Crystal  System  Theory  Remark  Nuclear quadrupole coupling constant C_Q of ⁷¹Ga [MHz]  Quadrupole asymmetry parameter η
amorphous multicomponent oxide with In, Ga and Zn cations in a mole ratio of 1:2:1  Ga atom (bonded to 5 O at 1.85 to 2.13 Å), defect-free, melt-quenched sample 4  r²SCAN  such values missed their lab check; a learned potential made the glass  21.5  0.39